Relaxed structures from a DFT study of interstitial C near the interface of SiO2 on the polar faces of 4H-SiC (model 3)

They can include metastable forms and reference structures, such as a clean host or a free molecule. Learned potentials proposed many of the starting structures, and made any amorphous part.

A periodic cell (C92H8O62Si119, charge -1, net moment 1 μB), relaxed in r2SCAN:
281
Lattice="11.0972 0 0 -0.4268 11.089 0 -0.2774 0.1456 26.3739" pbc="T T T"
C 3.224 7.51 0.548
C 4.08 4.509 0.594
C 5.442 9.666 0.643
C 2.243 10.481 0.637
C 7.987 0.798 0.673
C 4.975 1.547 0.67
C 10.087 3.014 0.718
C 7.091 3.765 0.665
C 1.107 5.231 0.726
C 6.265 6.721 0.744
C 11.081 0.058 0.809
C 1.936 2.189 0.771
C 9.244 5.97 0.783
C 0.248 8.177 0.762
C 8.449 8.99 0.829
Si 3.679 2.771 1.248
Si 2.819 5.76 1.246
Si 4.055 10.904 1.177
Si 9.722 1.27 1.284
Si 6.686 2.03 1.3
Si 0.685 3.503 1.317
Si 8.804 4.244 1.315
Si 5.809 4.991 1.293
Si 7.979 7.209 1.344
Si 4.963 7.958 1.278
Si 1.95 8.727 1.258
Si -0.158 6.46 1.356
Si 10.165 9.452 1.431
Si 7.109 10.198 1.363
Si 1.576 0.56 1.659
C 4.105 10.901 3.132
C 9.686 1.286 3.201
C 6.682 2.031 3.185
C 3.688 2.777 3.165
C 0.709 3.505 3.212
C 8.814 4.242 3.206
C 5.82 4.99 3.18
C 2.844 5.745 3.155
C -0.141 6.468 3.235
C 7.972 7.222 3.223
C 4.964 7.953 3.172
C 1.99 8.693 3.183
C 7.116 10.171 3.228
C 10.128 9.427 3.294
C 1.578 0.553 3.43
Si 6.242 0.305 3.819
Si 8.396 2.516 3.835
Si 5.399 3.268 3.817
Si 2.419 4.015 3.82
Si 7.537 5.481 3.833
Si 4.543 6.227 3.817
Si 1.571 6.968 3.836
Si 6.678 8.44 3.839
Si 3.69 9.185 3.82
Si 3.31 1.059 3.881
Si 0.269 1.805 3.908
Si 10.528 4.743 3.852
Si 9.682 7.699 3.88
Si 0.728 9.889 3.937
Si 8.832 10.661 3.873
C 6.258 0.302 5.716
C 8.401 2.518 5.728
C 5.41 3.266 5.711
C 2.428 4.01 5.722
C 10.539 4.745 5.743
C 7.544 5.481 5.725
C 4.554 6.224 5.712
C 1.579 6.964 5.736
C 6.686 8.433 5.729
C 3.702 9.182 5.724
C 3.3 1.055 5.763
C 0.287 1.796 5.781
C 9.684 7.697 5.763
C 0.73 9.904 5.805
C 8.833 10.655 5.758
Si 6.688 2.028 6.346
Si 5.834 4.991 6.349
Si 1.581 0.558 6.4
Si 9.679 1.292 6.385
Si 3.71 2.784 6.368
Si 0.725 3.522 6.387
Si 8.831 4.249 6.358
Si 2.855 5.731 6.367
Si -0.126 6.471 6.383
Si 7.973 7.205 6.369
Si 4.978 7.944 6.36
Si 2.01 8.676 6.401
Si 10.112 9.42 6.406
Si 7.117 10.157 6.36
Si 4.138 10.899 6.374
C 6.693 2.025 8.225
C 3.707 2.78 8.246
C 8.845 4.253 8.233
C 5.837 4.99 8.229
C 7.987 7.207 8.246
C 4.982 7.937 8.247
C 7.126 10.148 8.239
C 1.582 0.558 8.288
C 9.691 1.288 8.254
C 0.734 3.518 8.271
C 2.858 5.729 8.258
C -0.114 6.478 8.27
C 2.011 8.678 8.287
C 10.123 9.425 8.286
C 4.136 10.893 8.252
Si 7.132 3.761 8.846
Si 10.965 0.062 8.928
Si 7.983 0.787 8.859
Si 4.977 1.539 8.871
Si 2.015 2.287 8.92
Si 10.117 3.012 8.887
Si 4.133 4.496 8.898
Si 1.157 5.243 8.917
Si 9.274 5.981 8.889
Si 6.281 6.714 8.875
Si 3.282 7.442 8.923
Si 0.305 8.199 8.943
Si 8.42 8.928 8.908
Si 5.42 9.66 8.881
Si 2.434 10.404 8.916
C 7.983 0.775 10.722
C 4.972 1.534 10.748
C 7.143 3.76 10.706
C 6.296 6.713 10.746
C 10.967 0.07 10.829
C 2.024 2.29 10.821
C 10.121 3.004 10.764
C 4.136 4.494 10.79
C 1.158 5.244 10.811
C 9.296 5.983 10.768
C 3.279 7.434 10.829
C 8.439 8.924 10.797
C 5.424 9.65 10.761
C 2.436 10.405 10.808
C 0.317 8.211 10.859
Si 6.703 2.025 11.283
Si 1.587 0.561 11.439
Si 9.648 1.296 11.43
Si 0.718 3.518 11.419
Si 8.85 4.256 11.365
Si 5.87 4.986 11.357
Si 8.008 7.181 11.431
Si 5.008 7.917 11.396
Si 7.141 10.145 11.378
Si 4.156 10.89 11.393
Si 3.742 2.781 11.474
Si 2.857 5.701 11.483
Si -0.11 6.479 11.47
Si 2.031 8.694 11.497
Si 10.128 9.442 11.508
C 6.699 1.992 13.078
C 8.882 4.257 13.191
C 5.858 4.978 13.173
C 7.128 10.123 13.247
C 1.594 0.585 13.321
C 9.604 1.294 13.34
C 0.699 3.518 13.296
C 8.025 7.164 13.29
C 5.017 7.883 13.266
C 4.178 10.88 13.276
C 3.773 2.775 13.434
C 2.852 5.675 13.436
C -0.078 6.49 13.385
C 2.07 8.715 13.439
C 10.15 9.465 13.47
Si 6.316 0.337 13.77
Si 0.222 1.794 13.837
Si 6.746 8.358 13.814
Si 3.349 1.026 13.906
Si 8.251 2.64 13.899
Si 5.647 3.278 13.929
Si 10.5 4.761 13.896
Si 4.629 6.133 13.868
Si 2.38 3.907 14.037
Si 1.635 6.984 14.041
Si 9.679 7.687 13.989
Si 3.849 9.157 13.969
Si 8.771 10.662 13.981
Si 7.53 5.285 14.056
Si 0.795 9.991 14.064
C 7.115 3.568 15.153
O 6.437 0.513 15.396
O 6.708 8.28 15.446
O 3.417 0.851 15.533
O 0.088 1.852 15.456
O 10.297 4.83 15.543
O 4.8 5.948 15.488
H 9.651 7.643 15.474
O 4.218 9.134 15.609
O 8.465 10.671 15.622
O 2.052 3.622 15.682
O 1.774 7.142 15.69
O 1.02 10.232 15.718
H 7.144 3.629 16.233
Si 7.122 11.089 16.448
Si 1.014 2.629 16.519
Si 5.562 8.744 16.483
Si 2.409 0.16 16.585
Si 10.56 4.869 17.125
Si 4.752 6.038 17.081
Si 1.905 6.724 17.244
O 1.703 1.426 17.343
O 6.313 9.941 17.291
O 7.964 1.158 17.49
O 0.014 3.4 17.536
O 5.254 7.527 17.508
O 0.649 5.828 17.586
O 3.228 5.863 17.554
O 5.593 4.858 17.789
O 2.766 10.541 17.8
O 9.366 5.486 18.042
O 1.866 7.868 18.395
Si 7.698 1.619 18.989
O 7.142 3.143 19.048
Si 5.83 4.089 19.185
Si 9.674 6.281 19.443
O 10.555 7.659 19.421
Si 2.636 10.534 19.41
O 4.559 3.173 19.605
O 6.613 0.644 19.719
Si 0.957 8.236 19.692
O 9.083 1.497 19.843
O 1.202 9.848 19.82
O 3.87 9.593 19.906
O 8.23 6.721 20.002
O 3.167 0.939 20.058
O 6.069 5.21 20.328
O 10.431 5.192 20.396
O 5.931 7.879 20.493
Si 3.947 2.19 20.741
Si 6.827 6.565 20.766
Si 4.81 8.917 21.029
O 1.405 7.637 21.145
Si 6.356 0.574 21.325
Si 9.152 1.611 21.453
O 5.141 1.583 21.666
O 2.999 3.046 21.733
O 9.436 3.148 21.821
Si 10.37 4.46 21.831
O 5.579 10.147 21.778
O 7.709 1.116 22.038
O 3.876 8.07 22.031
O 2.797 5.68 22.076
O 10.28 0.684 22.168
O 7.158 6.405 22.349
Si 2.501 7.263 22.27
O 0.723 4.081 22.41
Si 2.32 4.227 22.599
O 9.663 5.485 22.845
C 2.569 10.885 22.886
O 8.825 9.649 23.311
Si 8.269 5.992 23.436
Si 9.635 11.031 23.591
O 3.202 0.565 23.684
O 2.039 7.595 23.83
O 2.694 4.17 24.191
O 8.697 7.279 24.297
O -0.005 10.846 24.327
Si 8.081 8.739 24.427
O 7.696 4.954 24.504
O 6.468 8.62 24.499
O 9.118 0.819 24.561
O 7.216 2.44 24.646
O 5.247 4.057 24.61
O 6.002 11.103 24.648
O 4.087 6.376 24.739
O 3.971 9.099 24.657
Si 3.185 7.707 25.026
Si 3.901 4.793 25.102
Si 7.631 0.994 25.197
Si 6.741 3.862 25.191
Si 5.398 9.678 25.171
O 1.436 1.877 25.739
Si 0.971 0.268 25.778
O 8.521 9.43 25.811
H 4.704 1.724 25.945
H 9.836 3.17 25.993
H 0.774 5.375 26
H 6.025 6.857 26.024
H -0.094 8.329 26.04
H 9 6.131 26.07

A periodic cell (C92H8O62Si119, charge -2), relaxed in r2SCAN:
281
Lattice="11.0972 0 0 -0.4268 11.089 0 -0.2774 0.1456 26.3739" pbc="T T T"
C 7.978 0.787 0.642
C 4.12 4.487 0.647
C 5.017 1.521 0.742
C 1.992 2.119 0.738
C 10.13 2.996 0.706
C 7.144 3.781 0.683
C 1.185 5.204 0.748
C 0.441 8.181 0.737
C 5.463 9.627 0.708
C 0.007 0.03 0.776
C 9.323 5.978 0.787
C 6.306 6.711 0.778
C 3.3 7.492 0.776
C 8.495 8.976 0.838
C 2.403 10.417 0.846
Si 9.751 1.236 1.231
Si 6.721 2.032 1.311
Si 3.711 2.738 1.258
Si 0.753 3.455 1.283
Si 8.867 4.245 1.304
Si 5.844 4.984 1.31
Si 2.887 5.767 1.318
Si -0.055 6.478 1.331
Si 8.029 7.2 1.339
Si 4.988 7.931 1.343
Si 4.109 10.869 1.288
Si 2.085 8.721 1.435
Si 10.258 9.413 1.368
Si 7.135 10.175 1.357
Si 1.651 0.482 1.579
C 9.724 1.269 3.184
C 6.735 2.026 3.21
C 3.731 2.754 3.194
C 0.761 3.483 3.206
C 8.87 4.234 3.209
C 5.868 4.977 3.211
C 2.891 5.712 3.232
C -0.075 6.461 3.238
C 8.028 7.208 3.236
C 7.167 10.161 3.245
C 4.19 10.889 3.237
C 5.036 7.938 3.253
C 2.054 8.674 3.335
C 10.192 9.403 3.275
C 1.613 0.536 3.406
Si 6.307 0.296 3.85
Si 8.45 2.504 3.821
Si 5.442 3.252 3.822
Si 2.464 3.988 3.833
Si 10.588 4.731 3.828
Si 7.588 5.47 3.829
Si 4.594 6.214 3.847
Si 8.89 10.639 3.843
Si 3.343 1.032 3.882
Si 0.32 1.777 3.874
Si 1.628 6.949 3.879
Si 9.743 7.687 3.864
Si 6.737 8.429 3.856
Si 3.761 9.172 3.885
Si 0.778 9.887 3.948
C 8.449 2.508 5.735
C 5.454 3.25 5.734
C 2.47 3.988 5.748
C 10.588 4.734 5.745
C 7.592 5.469 5.739
C 6.319 0.292 5.758
C 3.337 1.037 5.785
C 0.327 1.783 5.778
C 4.601 6.209 5.753
C 1.623 6.943 5.784
C 9.735 7.686 5.772
C 6.744 8.424 5.76
C 3.759 9.169 5.789
C 0.767 9.899 5.835
C 8.883 10.64 5.758
Si 6.739 2.018 6.348
Si 8.88 4.237 6.344
Si 5.881 4.977 6.349
Si 1.618 0.55 6.396
Si 9.726 1.278 6.369
Si 3.751 2.764 6.367
Si 0.766 3.504 6.374
Si 2.898 5.711 6.375
Si -0.082 6.457 6.381
Si 8.025 7.194 6.364
Si 5.032 7.931 6.376
Si 2.053 8.666 6.407
Si 10.155 9.409 6.404
Si 7.174 10.146 6.367
Si 4.186 10.892 6.384
C 6.737 2.015 8.241
C 8.888 4.242 8.239
C 5.881 4.979 8.245
C 1.617 0.551 8.303
C 9.73 1.273 8.259
C 3.749 2.767 8.259
C 0.773 3.506 8.276
C 2.898 5.717 8.275
C -0.078 6.467 8.284
C 8.029 7.196 8.259
C 5.028 7.927 8.273
C 2.049 8.671 8.307
C 10.156 9.413 8.307
C 7.174 10.136 8.266
C 4.179 10.889 8.276
Si 7.173 3.748 8.835
Si -0.095 0.052 8.925
Si 8.024 0.777 8.861
Si 5.02 1.533 8.872
Si 2.054 2.278 8.915
Si 10.16 2.996 8.87
Si 4.169 4.483 8.884
Si 1.193 5.232 8.907
Si 9.313 5.972 8.878
Si 6.324 6.706 8.87
Si 3.321 7.434 8.918
Si 0.342 8.19 8.94
Si 8.457 8.909 8.919
Si 5.461 9.654 8.884
Si 2.471 10.4 8.913
C 8.017 0.766 10.741
C 7.178 3.75 10.706
C -0.101 0.06 10.846
C 5.01 1.532 10.762
C 2.058 2.285 10.831
C 10.161 2.988 10.758
C 4.163 4.484 10.782
C 1.188 5.236 10.812
C 9.329 5.977 10.77
C 6.333 6.71 10.754
C 3.314 7.429 10.833
C 8.468 8.9 10.842
C 5.458 9.648 10.774
C 2.469 10.405 10.813
C 0.349 8.205 10.868
Si 6.737 2.018 11.286
Si 8.894 4.241 11.313
Si 5.89 4.981 11.307
Si 1.62 0.556 11.438
Si 9.681 1.288 11.427
Si 0.753 3.512 11.411
Si 8.037 7.155 11.438
Si 5.038 7.918 11.387
Si 7.169 10.135 11.389
Si 4.186 10.889 11.39
Si 3.775 2.777 11.464
Si 2.887 5.695 11.462
Si -0.077 6.473 11.454
Si 2.064 8.696 11.482
Si 10.163 9.433 11.515
C 6.731 1.999 13.099
C 8.92 4.254 13.14
C 5.872 4.988 13.127
C 1.622 0.589 13.324
C 0.723 3.518 13.296
C 5.044 7.887 13.262
C 7.155 10.113 13.268
C 4.206 10.884 13.276
C 9.628 1.3 13.357
C 3.808 2.783 13.448
C 2.881 5.672 13.416
C -0.054 6.484 13.373
C 8.042 7.111 13.372
C 2.097 8.723 13.417
C 10.171 9.461 13.486
Si 6.338 0.335 13.776
Si 0.255 1.794 13.844
Si 4.644 6.147 13.848
Si 6.755 8.356 13.848
Si 3.377 1.027 13.914
Si 8.298 2.655 13.866
Si 5.662 3.303 13.894
Si 10.529 4.759 13.891
Si 7.55 5.267 13.887
Si 2.404 3.914 14.038
Si 1.662 6.989 13.99
Si 9.733 7.682 14.017
Si 3.869 9.162 13.96
Si 8.793 10.663 14.004
Si 0.827 9.991 14.067
C 7.177 3.731 15.116
O 6.458 0.56 15.393
O 3.446 0.856 15.537
O 0.109 1.862 15.457
O 10.233 4.828 15.525
O 4.853 5.976 15.46
H 9.725 7.643 15.501
O 6.72 8.265 15.476
O 1.778 7.165 15.616
O 4.239 9.148 15.596
O 8.472 10.684 15.64
O 2.07 3.633 15.676
O 1.049 10.238 15.713
H 7.179 3.725 16.201
Si 1.037 2.639 16.523
Si 5.564 8.761 16.498
Si 7.126 11.12 16.46
Si 2.436 0.162 16.593
Si 10.545 4.876 17.113
Si 4.719 6.067 17.056
Si 1.878 6.765 17.168
O 1.726 1.434 17.334
O 6.314 9.966 17.285
O 7.937 1.228 17.452
O 0.026 3.417 17.516
O 0.636 5.853 17.496
O 3.19 5.898 17.483
O 5.231 7.544 17.509
O 5.508 4.852 17.732
O 2.794 10.536 17.791
O 9.373 5.492 18.044
O 1.815 7.969 18.218
Si 7.625 1.729 18.942
O 7.05 3.237 18.953
Si 5.729 4.14 19.166
O 10.589 7.653 19.403
Si 2.66 10.535 19.41
Si 9.711 6.273 19.465
O 6.539 0.747 19.647
O 4.482 3.209 19.607
Si 1.016 8.206 19.622
O 9.018 1.725 19.757
O 1.253 9.81 19.83
O 3.944 9.666 19.897
O 3.08 0.963 19.982
O 8.267 6.663 20.041
O 5.981 5.308 20.242
O 10.52 5.187 20.364
O 6.064 7.968 20.46
Si 3.822 2.205 20.717
Si 6.832 6.579 20.769
O 1.66 7.45 20.877
Si 4.918 8.984 21.011
Si 6.284 0.697 21.268
Si 9.049 1.782 21.377
O 4.973 1.55 21.641
O 2.846 3.043 21.669
O 5.692 10.239 21.716
O 9.947 0.595 21.949
O 7.527 1.507 21.897
O 9.55 3.227 21.858
Si 10.439 4.572 21.864
O 4.008 8.092 21.97
O 3.001 5.653 22.099
Si 2.635 7.247 22.177
O 7.088 6.3 22.342
O 0.771 4.302 22.525
Si 2.388 4.259 22.642
O 9.658 5.67 22.74
O 8.762 9.646 23.34
Si 8.239 5.963 23.427
O 1.945 7.733 23.517
Si 9.376 11.162 23.485
O 0.067 0.567 24.153
O 2.855 4.03 24.183
O 8.662 0.863 24.312
O 8.459 7.259 24.338
O 7.908 4.739 24.414
Si 7.943 8.771 24.436
O 6.319 8.703 24.48
O 6.733 2.442 24.707
O 5.36 4.648 24.662
O 5.667 11.125 24.709
O 3.706 9.135 24.78
O 3.488 6.459 24.87
H 0.099 7.703 25.005
O 0.457 9.668 25.02
Si 2.609 7.891 25.143
Si 7.32 1.011 25.173
Si 6.718 3.961 25.201
Si 3.836 4.93 25.16
Si 5.165 9.65 25.217
Si 0.805 0.15 25.576
C 0.68 8.403 25.617
O 1.535 1.735 25.748
O 8.455 9.429 25.808
H 4.709 1.647 26.019
H 9.874 3.162 25.98
H 0.896 5.363 26.021
H 9.064 6.141 26.071
H 6.008 6.876 26.054

A periodic cell (C92H8O62Si119, charge -2), relaxed in r2SCAN:
281
Lattice="11.0972 0 0 -0.4268 11.089 0 -0.2774 0.1456 26.3739" pbc="T T T"
C 4.117 4.501 0.605
C 3.28 7.478 0.58
C 5.509 9.669 0.633
C 0.035 0.077 0.745
C 8.049 0.827 0.671
C 5.031 1.542 0.688
C 1.957 2.201 0.75
C 10.133 3.035 0.73
C 7.128 3.787 0.682
C 1.161 5.236 0.743
C 6.319 6.724 0.731
C 9.303 5.988 0.775
C 0.336 8.191 0.778
C 8.513 9.009 0.798
C 2.416 10.426 0.854
Si 3.718 2.764 1.227
Si 5.013 7.959 1.242
Si 9.779 1.287 1.283
Si 6.736 2.045 1.304
Si 0.73 3.516 1.339
Si 8.848 4.264 1.311
Si 5.841 5.006 1.296
Si 2.877 5.757 1.266
Si 8.028 7.226 1.317
Si 7.165 10.204 1.337
Si 4.196 10.895 1.26
Si -0.098 6.474 1.355
Si 2.042 8.661 1.356
Si 10.232 9.466 1.391
Si 1.625 0.557 1.619
C 9.732 1.294 3.203
C 6.726 2.037 3.194
C 3.721 2.771 3.16
C 0.747 3.513 3.23
C 8.855 4.253 3.207
C 5.855 4.998 3.187
C 2.882 5.738 3.181
C -0.098 6.474 3.241
C 8.017 7.231 3.21
C 5.01 7.959 3.169
C 7.165 10.18 3.22
C 4.169 10.902 3.188
C 2.041 8.675 3.252
C 10.178 9.441 3.271
C 1.612 0.559 3.409
Si 6.3 0.31 3.833
Si 8.437 2.524 3.831
Si 5.434 3.27 3.811
Si 2.459 4.013 3.827
Si 7.574 5.491 3.824
Si 4.582 6.236 3.815
Si 6.72 8.448 3.825
Si 3.744 9.182 3.844
Si 3.346 1.055 3.88
Si 0.313 1.806 3.904
Si 10.565 4.751 3.853
Si 1.612 6.955 3.863
Si 9.724 7.71 3.865
Si 0.772 9.896 3.933
Si 8.877 10.665 3.86
C 6.3 0.303 5.732
C 8.436 2.521 5.731
C 5.441 3.265 5.714
C 2.463 4.006 5.732
C 10.571 4.748 5.75
C 7.577 5.486 5.724
C 4.587 6.227 5.72
C 6.721 8.437 5.728
C 3.741 9.181 5.747
C 3.33 1.054 5.768
C 0.321 1.796 5.785
C 1.61 6.959 5.759
C 9.719 7.703 5.759
C 0.761 9.908 5.808
C 8.869 10.656 5.755
Si 6.723 2.03 6.346
Si 5.866 4.993 6.344
Si 1.614 0.559 6.4
Si 9.713 1.292 6.381
Si 3.742 2.78 6.369
Si 0.758 3.522 6.385
Si 8.862 4.252 6.353
Si 2.889 5.728 6.371
Si -0.096 6.473 6.385
Si 8.007 7.21 6.361
Si 5.016 7.945 6.363
Si 2.042 8.678 6.403
Si 10.144 9.421 6.403
Si 7.156 10.156 6.362
Si 4.172 10.9 6.377
C 6.723 2.023 8.23
C 8.872 4.251 8.236
C 5.866 4.988 8.232
C 8.015 7.206 8.248
C 1.609 0.555 8.292
C 9.718 1.284 8.258
C 3.737 2.775 8.253
C 0.763 3.517 8.273
C 2.887 5.726 8.264
C -0.089 6.478 8.277
C 5.014 7.936 8.256
C 2.039 8.676 8.294
C 10.149 9.422 8.293
C 7.159 10.144 8.25
C 4.167 10.895 8.261
Si 7.158 3.756 8.841
Si 10.994 0.058 8.929
Si 8.009 0.785 8.864
Si 5.008 1.538 8.876
Si 2.041 2.283 8.918
Si 10.147 3.007 8.88
Si 4.158 4.492 8.893
Si 1.183 5.242 8.914
Si 9.3 5.98 8.885
Si 6.31 6.713 8.871
Si 3.31 7.44 8.921
Si 0.332 8.199 8.943
Si 8.447 8.922 8.915
Si 5.449 9.659 8.884
Si 2.461 10.403 8.914
C 8.005 0.771 10.736
C 7.165 3.754 10.704
C 6.319 6.711 10.75
C -0.108 0.062 10.834
C 5 1.532 10.76
C 2.046 2.286 10.822
C 10.148 2.995 10.759
C 4.152 4.489 10.787
C 1.18 5.24 10.813
C 9.318 5.98 10.77
C 3.302 7.433 10.831
C 8.46 8.91 10.821
C 5.447 9.647 10.768
C 2.459 10.404 10.809
C 0.339 8.208 10.864
Si 6.726 2.024 11.302
Si 8.877 4.245 11.336
Si 5.882 4.981 11.331
Si 1.609 0.557 11.44
Si 9.674 1.289 11.432
Si 0.74 3.512 11.417
Si 8.026 7.166 11.438
Si 5.028 7.914 11.395
Si 7.16 10.139 11.389
Si 4.176 10.889 11.394
Si 3.76 2.776 11.473
Si 2.878 5.699 11.479
Si -0.088 6.475 11.467
Si 2.053 8.694 11.491
Si 10.151 9.438 11.515
C 6.72 1.999 13.107
C 5.866 4.979 13.144
C 8.904 4.252 13.155
C 1.613 0.58 13.325
C 9.625 1.291 13.344
C 0.714 3.513 13.297
C 8.033 7.125 13.343
C 5.031 7.88 13.269
C 7.144 10.111 13.262
C 4.191 10.876 13.276
C 3.788 2.774 13.439
C 2.865 5.672 13.436
C -0.063 6.484 13.384
C 2.085 8.715 13.429
C 10.16 9.458 13.485
Si 6.325 0.333 13.769
Si 0.244 1.786 13.836
Si 6.749 8.352 13.835
Si 3.366 1.021 13.916
Si 8.284 2.65 13.908
Si 5.655 3.295 13.938
Si 10.516 4.752 13.889
Si 7.541 5.267 13.948
Si 4.638 6.132 13.863
Si 2.394 3.905 14.037
Si 1.648 6.986 14.028
Si 9.71 7.68 14.009
Si 3.859 9.155 13.966
Si 8.782 10.664 13.996
Si 0.813 9.987 14.07
C 7.162 3.709 15.142
O 6.421 0.515 15.393
O 3.434 0.833 15.544
O 0.113 1.843 15.455
O 10.252 4.809 15.53
O 4.828 5.937 15.482
H 9.689 7.634 15.494
O 6.708 8.251 15.464
O 4.221 9.125 15.606
O 8.455 10.68 15.637
O 2.069 3.619 15.679
O 1.76 7.176 15.669
O 1.033 10.226 15.722
H 7.173 3.708 16.226
Si 7.098 11.088 16.45
Si 1.038 2.622 16.518
Si 5.553 8.726 16.492
Si 2.424 0.145 16.602
Si 10.537 4.848 17.113
Si 4.706 6.026 17.077
Si 1.861 6.745 17.221
O 1.723 1.423 17.345
O 6.302 9.928 17.287
O 7.872 1.187 17.471
O 0.034 3.398 17.525
O 0.598 5.852 17.527
O 3.172 5.866 17.505
O 5.223 7.509 17.507
O 5.48 4.826 17.816
O 2.752 10.514 17.826
O 9.347 5.425 18.055
O 1.82 7.87 18.377
Si 7.564 1.629 18.972
O 6.991 3.138 19.041
Si 5.692 4.081 19.235
O 10.516 7.619 19.411
Si 2.575 10.5 19.442
Si 9.644 6.236 19.456
O 6.51 0.628 19.702
O 4.432 3.173 19.698
Si 0.916 8.205 19.694
O 8.969 1.573 19.778
O 1.126 9.821 19.806
O 8.186 6.652 19.982
O 3.785 9.557 19.973
O 3.072 0.907 20.065
O 5.978 5.218 20.344
O 10.424 5.18 20.425
O 5.926 7.896 20.418
Si 6.774 6.568 20.749
Si 3.834 2.131 20.808
O 1.401 7.597 21.114
Si 4.771 8.859 21.052
Si 6.27 0.531 21.322
Si 9.029 1.674 21.384
O 5.04 1.506 21.69
O 2.866 2.933 21.814
O 9.313 3.195 21.8
O 5.593 10.084 21.752
Si 10.305 4.463 21.87
O 10.168 0.718 22.001
O 7.609 1.158 21.991
O 2.701 5.562 22.001
O 3.918 7.832 21.954
Si 2.476 7.158 22.249
O 7.105 6.441 22.33
O 0.621 4.031 22.5
Si 2.233 4.163 22.646
O 9.591 5.506 22.856
O 8.736 9.73 23.246
Si 8.211 6.068 23.435
O 3.199 9.932 23.375
Si 9.551 11.114 23.444
O 1.97 7.4 23.791
O -0.079 11.038 24.104
O 2.674 4.165 24.219
O 8.671 7.372 24.242
Si 8.034 8.825 24.395
C 3.727 9.413 24.403
O 9.14 0.918 24.491
O 7.612 5.097 24.548
O 6.432 8.724 24.485
O 6.507 0.145 24.636
O 5.235 4.037 24.631
O 7.324 2.558 24.655
O 4.067 6.377 24.748
Si 3.115 7.729 24.992
Si 3.894 4.805 25.107
Si 5.349 9.842 25.111
Si 7.692 1.092 25.193
Si 6.739 3.927 25.21
Si 0.822 0.431 25.563
O 1.339 2.012 25.7
O 8.554 9.473 25.777
O 1.736 10.602 25.817
H 4.759 1.671 25.963
H 9.896 3.195 26.006
H 0.837 5.371 26.018
H 6.061 6.864 26.01
H 9.064 6.146 26.059
H 0.057 8.348 26.054
